DFT results

* GeSi13 [R3m], substitutional Sb impurity at the Si site (site 7 of 13), 7.69% Sb-doped: PBE unit-cell edge length a 3.901 Å, c-axis length 68.82 Å, mean dopant–neighbour distance over the 4 closest atoms 2.639 Å, volume change per atom 4.603 %
* ordered W0.5Mo0.5N [P3m1], (11-20)-oriented surface, 8.7 Å slab: PBEsol average nearest-neighbor distance 1.981 Å, slab thickness d between the centres of the outermost atoms 7.590 Å, shortest interatomic contact 1.927 Å
* Ba2LaSbO6 [C2/m], (010)-oriented surface, 6.1 Å slab: PBE0@PBE electron affinity 1.9 eV
* ZrNi4As2 [P42/mnm]: PET-OMat-S (machine-learned potential) formation energy from the elements -0.5 eV/atom
* SiAl7 [P4/mmm], substitutional Hg impurity at the Si site, substitution level 1/8: r²SCAN density of electronic states g(E) within roughly 0.4 eV on either side of the Fermi level 0.379 states/eV per atom
* tetragonal BaO2, substitutional Ca impurity at the Ba site, substitution level 1/8: r2SCAN+D3(BJ) (remark: doubtful: it includes the strain energy of another functional's geometry) ΔE_sub 0.4 eV
* Ba2N [R-3m], (11-20)-oriented surface, 3.9 Å slab: PBEsol average nearest-neighbor distance 2.479 Å, slab thickness d between the centres of the outermost atoms 2.352 Å, shortest interatomic contact 2.479 Å
* TaV2 [I41/amd], ε_biaxial = -1.5%, strain plane (001): PBEsol unit-cell edge length a 4.908 Å, c-axis length 7.217 Å